DFT results

the gas-phase dissociative ionization e⁻ + ZnMe(hmds) → ZnMe + hmds⁺ (rearranged) + 2 e⁻ (hmds: bis(trimethylsilyl)amido) was studied in ωB97M-V//ωB97X-D3(BJ) (remark: not checked against measurements), where its thermochemical onset at 0 K equals 9.64 eV.
Within r²SCAN-D4//ωB97X-D3(BJ), the dipolar dissociation (DD) channel e⁻ + AlH2 → H⁻ + [AlH]⁺ + e⁻ (gas phase) (remark: not checked against measurements) is found to have a thermochemical onset at 0 K of 9.64 eV.
the gas-phase dissociative ionization e⁻ + Co(CO)2(NO)(NCMe) → Co(CO)2(NO)⁺ + MeCN + 2 e⁻ (NCMe: acetonitrile) was studied in PBE0-D3(BJ)//ωB97X-D3(BJ) (remark: not checked against measurements), where its thermochemical onset at 0 K equals 8.54 eV.
Within ωB97M-V//ωB97X-D3(BJ), the gas-phase dissociative ionization e⁻ + SnF2Br2 → SnFBr2 + F⁺ + 2 e⁻ (remark: not checked against measurements) is found to have a thermochemical onset at 0 K of 21.98 eV.
Within B2GP-PLYP-D3(BJ)//ωB97X-D3(BJ), neutral THF loss from gaseous GeCl2(thf) upon electron attachment to give GeCl2⁻ (thf: tetrahydrofuran) (remark: not checked against measurements) is found to have a thermochemical onset at 0 K of -0.56 eV.
Within PBE0-D3(BJ)//ωB97X-D3(BJ), dissociative electron attachment to gas-phase AlH producing Al⁻ and H (remark: not checked against measurements) is found to have a thermochemical onset at 0 K of 2.38 eV.
the gas-phase dissociative ionization e⁻ + GeClBr2 → GeBr2 + Cl⁺ + 2 e⁻ was studied in B2GP-PLYP-D3(BJ)//ωB97X-D3(BJ) (remark: not checked against measurements), where its thermochemical onset at 0 K equals 14.90 eV.
dissociative electron attachment to gas-phase BF2I yielding BFI⁻ + F was studied in B2GP-PLYP-D3(BJ)//ωB97X-D3(BJ) (remark: not checked against measurements), where its thermochemical onset at 0 K equals 5.16 eV.
Within r²SCAN-D4//ωB97X-D3(BJ), the dipolar dissociation (DD) channel e⁻ + SiCl3(SH) → Cl⁻ + [SiCl2(SH)]⁺ + e⁻ (gas phase) (remark: not checked against measurements) is found to have a thermochemical onset at 0 K of 8.41 eV.
Within CCSD(T)//ωB97X-D3(BJ), the gas-phase ion-pair formation e⁻ + InH2(OH2) → InH(OH2)⁺ + H⁻ + e⁻ (remark: not checked against measurements) is found to have a thermochemical onset at 0 K of 7.99 eV.
the gas-phase dissociative electron attachment e⁻ + Mo(NtBu)2H → Mo(NtBu)2⁻ + H was studied in r²SCAN-D4//ωB97X-D3(BJ) (remark: not checked against measurements), where its thermochemical onset at 0 K equals 1.82 eV.
Within PBE0-D3(BJ)//ωB97X-D3(BJ), the gas-phase dissociative ionization e⁻ + MoCp2(OMe)2 → MoCp2(OMe) + OCH3⁺ (rearranged) + 2 e⁻ (remark: not checked against measurements) is found to have a thermochemical onset at 0 K of 9.56 eV.
the gas-phase ion-pair formation e⁻ + SiH2(NEt2) → SiH(NEt2)⁺ + H⁻ + e⁻ was studied in ωB97M-V//ωB97X-D3(BJ) (remark: not checked against measurements), where its thermochemical onset at 0 K equals 9.13 eV.
Within B2GP-PLYP-D3(BJ)//ωB97X-D3(BJ), the gas-phase ion-pair formation e⁻ + AlF3(OMe2) → AlF2(OMe2)⁺ + F⁻ + e⁻ (remark: not checked against measurements) is found to have a thermochemical onset at 0 K of 9.71 eV.
Within PBE0-D3(BJ)//ωB97X-D3(BJ), the gas-phase dissociative electron attachment e⁻ + InMe3(thf) → InMe2(thf)⁻ (as loosely held pieces) + CH3 (thf: tetrahydrofuran) (remark: not checked against measurements) is found to have a thermochemical onset at 0 K of 1.72 eV.
Within ωB97M-V//ωB97X-D3(BJ), the gas-phase ion-pair formation e⁻ + isoprene → CH3CCH2⁺ + C2H3⁻ + e⁻ (parent molecule: 2-methyl-1,3-butadiene) (remark: not checked against measurements) is found to have a thermochemical onset at 0 K of 11.42 eV.
Within ωB97M-V//ωB97X-D3(BJ), the dipolar dissociation (DD) channel e⁻ + SiHFI → I⁻ + [SiHF]⁺ + e⁻ (gas phase) (remark: not checked against measurements) is found to have a thermochemical onset at 0 K of 8.21 eV.
Within r²SCAN-D4//ωB97X-D3(BJ), the gas-phase dissociative electron attachment e⁻ + Hmmp → CH3OCH2C(CH3)2⁻ (as loosely held pieces) + OH (parent molecule: 1-methoxy-2-methyl-2-propanol) (remark: not checked against measurements) is found to have a thermochemical onset at 0 K of 2.85 eV.
dissociative electron attachment to gas-phase GeH2(NH2) yielding H⁻ and GeH(NH2) was studied in ωB97M-V//ωB97X-D3(BJ) (remark: not checked against measurements), where its thermochemical onset at 0 K equals 0.88 eV.
the gas-phase dissociative ionization e⁻ + SnEt3Cl → SnEt3⁺ + Cl + 2 e⁻ was studied in ωB97M-V//ωB97X-D3(BJ) (remark: not checked against measurements), where its thermochemical onset at 0 K equals 10.42 eV.
Within PBE0-D3(BJ)//ωB97X-D3(BJ), the gas-phase dissociative electron attachment e⁻ + phenol → C6H5O⁻ (SMILES Oc1[c]cccc1) + H (remark: not checked against measurements) is found to have a thermochemical onset at 0 K of 3.14 eV.
the gas-phase dissociative electron attachment e⁻ + GeMe3(NH2) → GeMe2(NH2) + CH3⁻ was studied in B2GP-PLYP-D3(BJ)//ωB97X-D3(BJ) (remark: not checked against measurements), where its thermochemical onset at 0 K equals 3.33 eV.
Within PBE0-D3(BJ)//ωB97X-D3(BJ), the gas-phase dissociative ionization e⁻ + GeF4(NMe3) → GeF4 + NMe3⁺ + 2 e⁻ (remark: not checked against measurements) is found to have a thermochemical onset at 0 K of 8.49 eV.
dissociative electron attachment to gas-phase PtBr(CO)2 yielding Br⁻ and Pt(CO)2 was studied in ωB97M-V//ωB97X-D3(BJ) (remark: not checked against measurements), where its thermochemical onset at 0 K equals -1.62 eV.